Calculations on tetragonal La₂PdPt₃Sb₄ (P-4m2) with r2SCAN meta-GGA yield a field gradient Vzz (La) of -0.82 ×10²¹ V/m², a field gradient's asymmetry (La) of 0.95, a quadrupole coupling size (La) of 4.10 MHz, a highest NQR line (La) of 0.794 MHz, a field gradient Vzz (Pd) of -2.37 ×10²¹ V/m² and a field gradient's asymmetry (Pd) of 0.00.
With r²SCAN+rVV10, we obtain for rhombohedral Ag₃TeSe₃Cl (R3m) a field gradient Vzz (Ag) of 4.35 ×10²¹ V/m², a field gradient's asymmetry (Ag) of 0.72, a field gradient Vzz (Te) of -30.4 ×10²¹ V/m², a field gradient's asymmetry (Te) of 0.00, a field gradient Vzz (Se) of 44.2 ×10²¹ V/m² and a field gradient's asymmetry (Se) of 0.29.
With r²SCAN+rVV10, we obtain for Ag3OsBr2Cl6 (C2/m) a field gradient Vzz (Br) of -20.7 ×10²¹ V/m², a field gradient's asymmetry (Br) of 0.92, a quadrupole coupling size (Br) of 155 MHz and a highest NQR line (Br) of 87.5 MHz.
Calculations on CeUSbN2 (I4mm) with r2SCAN meta-GGA yield a field gradient Vzz (Sb) of -9.86 ×10²¹ V/m², a field gradient's asymmetry (Sb) of 0.00, a quadrupole coupling size (Sb) of 130 MHz, a highest NQR line (Sb) of 38.9 MHz, a field gradient Vzz (N) of -0.73 ×10²¹ V/m² and a field gradient's asymmetry (N) of 0.06.